Simulation summary

* Hf₂TiCoV₄Ge₄ (space group Amm2), at 15 gigapascals: r²SCAN+rVV10 density of states within about 0.4 eV of the Fermi level 0.630 states/eV per atom
* Y₃Ag (space group P4/mmm): HSE06 density of states within about 0.4 eV of the Fermi level 1.159 states/eV per atom, highest zone-centre vibration of the computed cell 151.3 cm⁻¹
* TaVSi₂SbP (space group P4mm): r2SCAN density of states within about 0.4 eV of the Fermi level 0.264 states/eV per atom, highest zone-centre vibration of the computed cell 487.9 cm⁻¹, energy of mixing from TaVSi2Sb2 and TaVSi2P2 in the P4mm structure 99.48 meV/atom
* Ni4Mg2In5Sn (space group P-42m): SOGGA density of states within about 0.4 eV of the Fermi level 0.485 states/eV per atom, energy of mixing from Ni4Mg3In5 and Ni4In5Sn3 in the P-43m structure -3.791 meV/atom
* Ta₂NbIrNi₂ (space group I4mm): HISS density of states within about 0.4 eV of the Fermi level 0.635 states/eV per atom, energy of mixing from Nb3IrNi2 and Ta3IrNi2 in the P4/mmm structure -5.986 meV/atom
* HfNbN₂ (space group P6̄m2), superlattice period 3 + 3: PBEsol density of states within about 0.4 eV of the Fermi level 0.309 states/eV per atom
* V₃PtS₃Se₅ (space group P3m1), constrained to the Sn₃PtS₃Se₅ lattice: HSE06 density of states within about 0.4 eV of the Fermi level 0.365 states/eV per atom, spin polarisation near the Fermi level 66.63 %, largest spin moment on one atom 1.789 μB
* Cd2SnGeAs4 (space group I-42m): MS1 density of states within about 0.4 eV of the Fermi level 0.135 states/eV per atom
* HfTaSi₂O₇ (space group C2): LDA density of states within about 0.4 eV of the Fermi level 0.264 states/eV per atom
* Pt₃RhCu₂Al₆ (space group I4mm): r²SCAN+SOC density of states within about 0.4 eV of the Fermi level 0.330 states/eV per atom
* BaCuO₂ (barium cuprate) (space group Cmmm): PBEsol density of states within about 0.4 eV of the Fermi level 0.313 states/eV per atom, highest zone-centre vibration of the computed cell 439.6 cm⁻¹
* Pt₄PdAu (space group P2/m): HSE06 density of states within about 0.4 eV of the Fermi level 0.851 states/eV per atom, highest zone-centre vibration of the computed cell 204.9 cm⁻¹